At the DFT-LDA level, the (100) surface of Ag2ClBr in Fmm2 (11.2 Å film) shows an electron affinity of 4.89 eV.
At the r2SCAN meta-GGA level, a palladium-for-platinum substitution in L12 Pt3Ag (1 in 24) shows a density of states within about 0.4 eV of the Fermi level of 0.808 states/eV per atom.